First-principles data

HSE06 predicts that the (001) surface of MgTi4O8 (F-43m) (12.6 Å film) has a density of states within about 0.2 eV of the Fermi level of 0.140 states/eV per atom.